Simulation summary

Compound & Case & Method & Remark & Result \\
\hline
SiBr$_{4}$ on clean Co(0001) & adsorbed without dissociation, 1.19/nm² & r²SCAN+rVV10 & this method missed its lab check; at best metastable, as a reacted form is lower in r2SCAN+rVV10 & adsorption energy (negative if bound) -0.79 eV \\
H$_{2}$O on clean Ru(0001) & adsorbed without dissociation, 0.99/nm² & RPBE & the same calculation in r2SCAN+rVV10 missed its lab check & adsorption energy (negative if bound) -0.21 eV \\
TaCl5 adsorbed on Al-terminated Al3Ta(110) & - & rev-vdW-DF2 & this method missed its lab check & adsorption energy E$_{ads}$ (negative = bound) -2.30 eV; E$_{form}$ (ref. Ta(s), HCl(g), H$_{2}$(g)) -6.26 eV \\
EtSH adsorbed on a free monolayer of WSe2 & adsorbed without dissociation, 0.66/nm² & rev-vdW-DF2//r²SCAN+rVV10 & not checked against measurements & adsorption energy (negative if bound) -0.31 eV \\
BuNH2 adsorbed on bare α-MoO3(010) & adsorbed without dissociation, 0.77/nm² & ωB97M-V//r²SCAN+rVV10 & - & adsorption energy (negative if bound) -0.47 eV \\
MoOCl4 adsorbed on Mo(110) precovered with 10.7 O per nm² & 1.12 nm² cell & rev-vdW-DF2 & this method missed its lab check on clean surfaces; the layer rearranges into a higher form than its reference, and a lower one may exist; a pose with a barely broken bond is lower; an adsorbed state may be short-lived; it may split as it lands; the layer has a lower arrangement that the search missed & adsorption energy E$_{ads}$ (negative = bound) -2.99 eV; coverage-induced change in adsorption energy from the clean surface (positive if weaker) 3.09 eV \\
P(OEt)3 adsorbed on α-cristobalite SiO2(101) with 4.9 single silanols per nm² & adsorbed without dissociation, 0.61/nm² & RPBE-D3//r²SCAN+rVV10 & the same calculation in r2SCAN+rVV10 missed its lab check & adsorption energy (negative if bound) -0.90 eV \\
Cl2 adsorbed on Si(100)-(2×1), with one H on each dimer atom & coverage 0.85 per nm², intact & RPBE-D3//r²SCAN+rVV10 & not checked against measurements; at best metastable, as a reacted form is lower in r2SCAN+rVV10 & adsorption energy (negative if bound) -0.24 eV \\
SiH(NMe2)3 adsorbed on β-Si3N4(0001) with 6.0 OH and 6.0 NH per nm² & coverage 0.67 per nm², intact & HSE06-D3//r²SCAN+rVV10 & not checked against measurements; the surface is metastable, as it has a lower form & adsorption energy (negative if bound) -0.97 eV \\
O3 adsorbed on bare Si0.5Ge0.5(100), with buckled dimers (p(2×2)) & coverage 0.82 per nm², intact & ωB97M-V//r²SCAN+rVV10 & the same calculation in r2SCAN+rVV10 missed its lab check; one random arrangement of the alloy; at best metastable, as a reacted form is lower in r2SCAN+rVV10 & adsorption energy (negative if bound) -4.84 eV \\
SiMe3(NH2) adsorbed on hydroxylated α-Al2O3(0001), with 15.3 bridging OH per nm² & adsorbed without dissociation, 0.73/nm² & r²SCAN+rVV10 & not checked against measurements & adsorption energy (negative if bound) -0.70 eV \\
octafluorocyclobutane adsorbed on a free monolayer of MoS2, with one top S in 16 missing & coverage 0.72 per nm², intact & ωB97M-V//r²SCAN+rVV10 & not checked against measurements & adsorption energy (negative if bound) -0.43 eV \\
OH adsorbed on bare Cu2O(111) & coverage 0.81 per nm², intact & HSE06-D3//r²SCAN+rVV10 & not checked against measurements; the gap nearly closes, so it's sensitive to the cell and method; distant slab atoms move, so it may depend on the cell's size; the surface is metastable, as it has a lower form & adsorption energy (negative if bound) -2.93 eV \\
Ge(100)-(2×1) with one SH and one H on each dimer (SH all on the same side of the row) and adsorbed HF & adsorbed without dissociation, 0.78/nm² & r²SCAN+rVV10 & not checked against measurements & adsorption energy (negative if bound) -0.55 eV \\
HfCp2Me2 adsorbed on W(110), with half a layer of O in threefold hollows (2×1) & adsorbed without dissociation, 0.88/nm² & rev-vdW-DF2 & not checked against measurements; at best metastable, as a reacted form is lower in r2SCAN+rVV10 & adsorption energy (negative if bound) -1.12 eV \\
TiCl$_{3}$ adsorbed on C54-TiSi$_{2}$(111) with Si termination & - & optB88-vdW//rev-vdW-DF2 & the same calculation in rev-vdW-DF2 missed its lab check & adsorption energy E$_{ads}$ (negative = bound) -1.98 eV; E$_{form}$ (ref. Ti(s), HCl(g), H$_{2}$(g)) -4.90 eV \\